Computed values

crystal; space group; system; method; remark; energy per atom referenced to the Pm-3m structure [meV atom⁻¹]
simple cubic Sn; -; initialized in the R-3m phase; MS2; doubtful: it includes the strain energy of another functional's geometry; -17.66
HfPbO3; P4mm; -; GGA-PBEsol; -; -23.76
cubic perovskite ZrPbO3; -; relaxed from Pmmm; PBE+rVV10L; doubtful: it includes the strain energy of another functional's geometry; -0.02
CaSnO3; R3m; -; PBE+D3(BJ); doubtful: it includes the strain energy of another functional's geometry; -15.39
YAlO3; R-3c; -; r²SCAN; doubtful: it includes the strain energy of another functional's geometry; -93.17
TiPbO3; R3m; -; LDA; -; -13.79
rhombohedral TiBaO3; -; -; SevenNet-0 (machine-learned potential); -; -12.91